dried amorphous SiO2, with strained, exposed Si and 1.4 free OH per nm², Ru atom (bonded to H and 10 C) of intact adsorbed (benzene)(1,3-cyclohexadiene)ruthenium, coverage 0.69 per nm²
functional: PBEsol ΔSCF on r2SCAN+rVV10 geometries
remark: its lab check passed, but had no case like this; one small patch, and a learned potential made the glass; the surface is metastable, as it has a lower form; its calibration, in a metal, may not carry over; less sure for a transition metal in a compound
Ru 3d5/2 core-level binding energy (CLBE, from the surface's pre-adsorption vacuum level, aligned to one measured peak): 287.65 eV